Calculated properties

| formula | symmetry | system | theory | remark | result |
|---|---|---|---|---|---|
| clean TiN(100) | - | C atom (in C6H14N; bonded to H, N and 2 C; one of 2 alike) of the adsorbed product of the step SiH3(NiPr2) → SiH3* + NiPr2*, coverage = 0.86/nm2 | r2SCAN ΔSCF on r2SCAN+rVV10 geometries | not checked against measurements; the product may have lower forms | initial-state part of the C 1s shift (relative to C bonded to H, N and 2 C in gaseous SiH3(NiPr2), after adding the adsorbate-free surface's work function) -0.48 eV |
| SiO2 on Si0.75Ge0.25(001) strained to Si | - | Ge atom (bonded to 3 Si at 2.34 to 2.38 Å and 1 Ge at 2.42 Å; 2.4 Å from the defect's centre; 4.8 Å into the Si0.75Ge0.25 from the interface) at a Si vacancy (charge -1; spin moment 1 μB; 3.4 Å into the Si0.75Ge0.25 from the interface) in a stack | r2SCAN ΔSCF on HSE06 geometries | atoms' shifts narrowly missed their lab check; one small model of the interface; the alloy is an ordered stand-in; the mean of any spin-split line; atoms move off their sites; a bond of the stack has broken; the defect has rebonded away from its first site | core-level Ge 2p binding-energy shift (relative to the mean line inside the Si0.75Ge0.25 without the defect) -0.49 eV |
| ZrHfO₄ | Pc, No. 7 | H-W pair (Hᵢ–W_{Hf}), polar orthorhombic phase, Hf and Zr in alternate (001) planes, charge +1, spin 1, about C1 symmetry, nucleus: Zr with 7 O at 2.03 to 2.27 Å, 3.37 Å from the atom with the most spin | HSE | - | net spin on the atom (in its Voronoi cell) 0.005 electrons; net s spin on the atom (in its PAW sphere) 0.002 electrons; net d spin on the atom (in its PAW sphere) 0.003 electrons |
| In interface diffusion at the Ir(111) ∥ α-quartz SiO₂(0001) CSL interface (O-terminated) | - | 13:4 lattice match, 13.9° rotation, strains of -0.4% and -0.4% in SiO₂ | r²SCAN | this method missed its lab check; an idealized interface | migration barrier of the pair of substitutional In and a vacancy on Ir sites (along [-101]) 2.66 eV; migration barrier of the pair of substitutional In and a vacancy on Ir sites (along [1-21]) 2.66 eV |
| SiH₃SiHSiH₃ on the Si-terminated tetragonal MoSi₂(112) surface at an initial Br coverage of 6.5 atoms/nm² | - | periodic surface cell of 1.24 square nanometres | rev-vdW-DF2 | the surface itself rearranges; the layer rearranges into a higher form than its reference, and a lower one may exist; the layer has a lower arrangement that the search missed | shortest bond from adsorbate Si to surface Si 2.37 Å; longest Si-H bond length within the adsorbate 1.51 Å; Si-Si bond length within the adsorbate 2.35 Å |
| Sr in place of Hf paired with a vacancy of O at the 180° domain wall on (100) in polar orthorhombic (Pca21) Hf0.5Zr0.5O2 | - | with the tetragonal pattern reversed and the polar layers in register, cations ordered in planes that alternate along c, charge 0, defect at (0, 0, 0) and (0.25, -0.25, 0.25) of the non-polar parent's cell, 3-fold O site, one defect per 51 Å² of wall | r2SCAN on r2SCAN+rVV10 geometries | not checked against measurements; the wall slides freely from some places | binding energy to the wall (positive if they attract) 1.287 eV |
| β-Si3N4(0001) with 6.0 NH2 and 6.0 NH per nm² | - | band of the wag of NH2 bonded to Hf and Si (mixed with the twist of NH2 bonded to Hf and Si; the highest in wavenumber of 3 such; one mode per cell) at the reacting site before the step N-H* + N-HfCl3* → (N)2HfCl2* + HCl (earlier: HfCl4 binds at N-H and loses Cl as HCl), 1.5 nm² cell | rev-vdW-DF2 | not checked against measurements | infrared intensity (per cell, field normal to the surface) 32 km/mol |
| α-cristobalite SiO₂(101) surface with 2.4 OSi(CH3)3 and 2.4 OH groups per nm² | - | C atom (in a molecule with no bond to the surface; bonded to 3 H and C; one of 4 alike) of intact adsorbed Hf(NEtMe)4, coverage = 0.61/nm2 | r2SCAN ΔSCF on r2SCAN+rVV10 geometries | not checked against measurements; one of several forms of this termination | core-level C 1s binding-energy shift (relative to C bonded to 3 H and C in gaseous Hf(NEtMe)4) -0.79 eV; initial-state part of the C 1s shift (relative to C bonded to 3 H and C in gaseous Hf(NEtMe)4) -0.05 eV; final-state (screening) part of the C 1s shift (relative to C bonded to 3 H and C in gaseous Hf(NEtMe)4) -0.74 eV |
| Si diffusion along the Σ19 (116)[1-10] symmetric tilt grain boundary in bcc Mo | - | - | GGA-PBEsol | the same calculation in r2SCAN missed its lab check | segregation energy from its most stable site in bulk Mo (negative if bound) -1.51 eV |
| Sr/Hf co-doped CaTiO₃ perovskite (6 Sr replacing Ca and 6 Hf replacing Ti per 8 f.u.) | - | one SQS supercell relaxed to zero stress, P1 symmetry, pseudocubic a ≤ b ≤ c | GGA-PBEsol | not checked against measurements | lattice constant a 3.995 Å; lattice constant b 4.003 Å; lattice constant c 4.037 Å; volume per formula unit 64.55 Å³ |
| amorphous HfOF2 | - | reaction Hf* + F* + HI(g) → HfI* + HF(g) at a top Hf atom (originally bonded to 6 F), 1.39 nm² cell | HSE06-D3(BJ)//r2SCAN+rVV10 | not checked against measurements; one site of one small amorphous model | reaction energy of the ligand's uptake 0.26 eV |
| rutile TiO₂ | - | Pd-for-Ti substitution (PdTi), M_tot = 1 μ_B at q = -1, M_tot = 2 μ_B at q = -2 | r²SCAN | a lower electronic state was found; depends on the cell's size; such energies were too low in their lab check | vertical photoionization energy (electron release from charge -2) 1.65 eV |